the gas-phase reaction Pb(OEt)4 → Pb(OH)(OEt)3 + C2H4 | transition-state theory on CCSD(T)//ωB97M-V (remark: not checked against measurements) | base-10 logarithm of the high-pressure limiting rate constant (in s⁻¹) at 200 °C -12.8 | base-10 logarithm of the high-pressure limiting rate constant (in s⁻¹) at 300 °C -8.1 | base-10 logarithm of the high-pressure limiting rate constant (in s⁻¹) at 400 °C -4.8
gas-phase reaction GeCl3(NiPr2) → GeHCl3 + iPrN=CMe2 | transition-state theory on ωB97M-V//PBE0-D3(BJ) (remark: not checked against measurements) | base-10 logarithm of the high-pressure limiting rate constant (in s⁻¹) at 200 °C -16.3 | base-10 logarithm of the high-pressure limiting rate constant (in s⁻¹) at 300 °C -11.1 | base-10 logarithm of the high-pressure limiting rate constant (in s⁻¹) at 400 °C -7.5
the gas-phase reaction Al(nPr)Cl2 → AlHCl2 + propene | transition-state theory on CCSD(T)//PBE0-D3(BJ) (remark: not checked against measurements) | base-10 logarithm of the high-pressure limiting rate constant (in s⁻¹) at 200 °C -3.3 | base-10 logarithm of the high-pressure limiting rate constant (in s⁻¹) at 300 °C -0.5 | base-10 logarithm of the high-pressure limiting rate constant (in s⁻¹) at 400 °C 1.5
the gas-phase reaction AlH2Ph → AlH + C6H6 | transition-state theory on r2SCAN-D4//PBE0-D3(BJ) (remark: not checked against measurements) | base-10 logarithm of the high-pressure limiting rate constant (in s⁻¹) at 200 °C -16.4 | base-10 logarithm of the high-pressure limiting rate constant (in s⁻¹) at 300 °C -11.1 | base-10 logarithm of the high-pressure limiting rate constant (in s⁻¹) at 400 °C -7.4
gas-phase reaction GaMe2(NHtBu) → GaMe2(NH2) + Me2C=CH2 | transition-state theory on ωB97M(2)//PBE0-D3(BJ) (remark: not checked against measurements) | base-10 logarithm of the high-pressure limiting rate constant (in s⁻¹) at 200 °C -19.5 | base-10 logarithm of the high-pressure limiting rate constant (in s⁻¹) at 300 °C -13.7 | base-10 logarithm of the high-pressure limiting rate constant (in s⁻¹) at 400 °C -9.7
gas-phase reaction TeH(OEt) → TeH(OH) + C2H4 | transition-state theory on r2SCAN-D4//PBE0-D3(BJ) (remark: not checked against measurements) | base-10 logarithm of the high-pressure limiting rate constant (in s⁻¹) at 200 °C -10.3 | base-10 logarithm of the high-pressure limiting rate constant (in s⁻¹) at 300 °C -6.1 | base-10 logarithm of the high-pressure limiting rate constant (in s⁻¹) at 400 °C -3.1
the gas-phase reaction SiF3(NMe2) → SiHF3 + MeN=CH2 | transition-state theory on ωB97M(2)//PBE0-D3(BJ) (remark: not checked against measurements) | base-10 logarithm of the high-pressure limiting rate constant (in s⁻¹) at 200 °C -23.7 | base-10 logarithm of the high-pressure limiting rate constant (in s⁻¹) at 300 °C -17.2 | base-10 logarithm of the high-pressure limiting rate constant (in s⁻¹) at 400 °C -12.7
gas-phase reaction Si(vinyl)(OMe)3 → SiH(OMe)3 + C2H2 | transition-state theory on ωB97M-V//PBE0-D3(BJ) (remark: not checked against measurements) | base-10 logarithm of the high-pressure limiting rate constant (in s⁻¹) at 200 °C -28.9 | base-10 logarithm of the high-pressure limiting rate constant (in s⁻¹) at 300 °C -21.5 | base-10 logarithm of the high-pressure limiting rate constant (in s⁻¹) at 400 °C -16.3
gas-phase reaction SiH3(tBu) → SiH2 + isobutane | transition-state theory on ωB97M(2)//PBE0-D3(BJ) (remark: not checked against measurements) | base-10 logarithm of the high-pressure limiting rate constant (in s⁻¹) at 200 °C -18.5 | base-10 logarithm of the high-pressure limiting rate constant (in s⁻¹) at 300 °C -12.9 | base-10 logarithm of the high-pressure limiting rate constant (in s⁻¹) at 400 °C -8.9
gas-phase reaction Mo(OEt)4 → Mo(OH)(OEt)3 + C2H4 | transition-state theory on ωB97M(2)//PBE0-D3(BJ) (remark: not checked against measurements) | base-10 logarithm of the high-pressure limiting rate constant (in s⁻¹) at 200 °C -14.8 | base-10 logarithm of the high-pressure limiting rate constant (in s⁻¹) at 300 °C -9.8 | base-10 logarithm of the high-pressure limiting rate constant (in s⁻¹) at 400 °C -6.2
gas-phase reaction SnMe3(NiPr2) → SnHMe3 + iPrN=CMe2 | transition-state theory on ωB97M(2)//PBE0-D3(BJ) (remark: not checked against measurements) | base-10 logarithm of the high-pressure limiting rate constant (in s⁻¹) at 200 °C -13.5 | base-10 logarithm of the high-pressure limiting rate constant (in s⁻¹) at 300 °C -8.9 | base-10 logarithm of the high-pressure limiting rate constant (in s⁻¹) at 400 °C -5.6
gas-phase reaction ZrCl3(NEtMe) → ZrHCl3 + MeN=CHMe | transition-state theory on ωB97M(2)//PBE0-D3(BJ) (remark: not checked against measurements; the saddle lies below the separated products) | base-10 logarithm of the high-pressure limiting rate constant (in s⁻¹) at 200 °C -6.5 | base-10 logarithm of the high-pressure limiting rate constant (in s⁻¹) at 300 °C -3.0 | base-10 logarithm of the high-pressure limiting rate constant (in s⁻¹) at 400 °C -0.6
gas-phase reaction ZnCl(NHMe) → ZnHCl + HN=CH2 | transition-state theory on r2SCAN-D4//PBE0-D3(BJ) (remark: not checked against measurements) | base-10 logarithm of the high-pressure limiting rate constant (in s⁻¹) at 200 °C -6.5 | base-10 logarithm of the high-pressure limiting rate constant (in s⁻¹) at 300 °C -3.1 | base-10 logarithm of the high-pressure limiting rate constant (in s⁻¹) at 400 °C -0.7
gas-phase reaction Si(nPr)F3 → SiHF3 + propene | transition-state theory on ωB97M(2)//PBE0-D3(BJ) (remark: not checked against measurements) | base-10 logarithm of the high-pressure limiting rate constant (in s⁻¹) at 200 °C -24.2 | base-10 logarithm of the high-pressure limiting rate constant (in s⁻¹) at 300 °C -17.6 | base-10 logarithm of the high-pressure limiting rate constant (in s⁻¹) at 400 °C -13.0
gas-phase reaction Si(NHMe)(NMe2)3 → SiH(NMe2)3 + HN=CH2 | transition-state theory on ωB97M(2)//PBE0-D3(BJ) (remark: not checked against measurements) | base-10 logarithm of the high-pressure limiting rate constant (in s⁻¹) at 200 °C -24.9 | base-10 logarithm of the high-pressure limiting rate constant (in s⁻¹) at 300 °C -18.3 | base-10 logarithm of the high-pressure limiting rate constant (in s⁻¹) at 400 °C -13.8
the gas-phase reaction AlH2(tBu) → AlH + isobutane | transition-state theory on r2SCAN-D4//PBE0-D3(BJ) (remark: not checked against measurements) | base-10 logarithm of the high-pressure limiting rate constant (in s⁻¹) at 200 °C -9.6 | base-10 logarithm of the high-pressure limiting rate constant (in s⁻¹) at 300 °C -5.7 | base-10 logarithm of the high-pressure limiting rate constant (in s⁻¹) at 400 °C -2.9
gas-phase reaction SnH3(OMe) → SnH2 + MeOH | transition-state theory on PBE0-D3(BJ) (remark: not checked against measurements) | base-10 logarithm of the high-pressure limiting rate constant (in s⁻¹) at 200 °C -7.2 | base-10 logarithm of the high-pressure limiting rate constant (in s⁻¹) at 300 °C -3.5 | base-10 logarithm of the high-pressure limiting rate constant (in s⁻¹) at 400 °C -1.0
gas-phase reaction AsH2(NiPr2) → AsH + HNiPr2 | transition-state theory on r2SCAN-D4//PBE0-D3(BJ) (remark: not checked against measurements; the products need a change of spin) | base-10 logarithm of the high-pressure limiting rate constant (in s⁻¹) at 200 °C -4.3 | base-10 logarithm of the high-pressure limiting rate constant (in s⁻¹) at 300 °C -1.3 | base-10 logarithm of the high-pressure limiting rate constant (in s⁻¹) at 400 °C 0.9
gas-phase reaction SnEt2 → SnHEt + C2H4 | transition-state theory on CCSD(T)//PBE0-D3(BJ) (remark: not checked against measurements; the saddle lies below the separated products) | base-10 logarithm of the high-pressure limiting rate constant (in s⁻¹) at 200 °C 3.4 | base-10 logarithm of the high-pressure limiting rate constant (in s⁻¹) at 300 °C 5.1 | base-10 logarithm of the high-pressure limiting rate constant (in s⁻¹) at 400 °C 6.4
the gas-phase reaction Sn(OtBu)2 → Sn(OH)(OtBu) + Me2C=CH2 | transition-state theory on PBE0-D3(BJ) (remark: not checked against measurements) | base-10 logarithm of the high-pressure limiting rate constant (in s⁻¹) at 200 °C -12.5 | base-10 logarithm of the high-pressure limiting rate constant (in s⁻¹) at 300 °C -7.9 | base-10 logarithm of the high-pressure limiting rate constant (in s⁻¹) at 400 °C -4.7
gas-phase reaction MoO2HBr → MoO2 + HBr | transition-state theory on ωB97M-V//PBE0-D3(BJ) (remark: not checked against measurements; the saddle lies below the separated products; spin-contaminated; the products need a change of spin) | base-10 logarithm of the high-pressure limiting rate constant (in s⁻¹) at 200 °C -16.0 | base-10 logarithm of the high-pressure limiting rate constant (in s⁻¹) at 300 °C -10.2 | base-10 logarithm of the high-pressure limiting rate constant (in s⁻¹) at 400 °C -6.1
gas-phase reaction SbH2(NMe2) → SbH3 + MeN=CH2 | transition-state theory on r2SCAN-D4//PBE0-D3(BJ) (remark: not checked against measurements) | base-10 logarithm of the high-pressure limiting rate constant (in s⁻¹) at 200 °C -16.7 | base-10 logarithm of the high-pressure limiting rate constant (in s⁻¹) at 300 °C -11.4 | base-10 logarithm of the high-pressure limiting rate constant (in s⁻¹) at 400 °C -7.7
gas-phase reaction SiH3(GeH3) → SiH2 + GeH4 | transition-state theory on r2SCAN-D4//ωB97M-V (remark: not checked against measurements; the saddle lies below the separated products) | base-10 logarithm of the high-pressure limiting rate constant (in s⁻¹) at 200 °C -12.0 | base-10 logarithm of the high-pressure limiting rate constant (in s⁻¹) at 300 °C -7.0 | base-10 logarithm of the high-pressure limiting rate constant (in s⁻¹) at 400 °C -3.5
gas-phase reaction TeH(NEtMe) → Te + HNEtMe | transition-state theory on PBE0-D3(BJ) (remark: not checked against measurements; the products need a change of spin) | base-10 logarithm of the high-pressure limiting rate constant (in s⁻¹) at 200 °C -1.4 | base-10 logarithm of the high-pressure limiting rate constant (in s⁻¹) at 300 °C 1.1 | base-10 logarithm of the high-pressure limiting rate constant (in s⁻¹) at 400 °C 2.9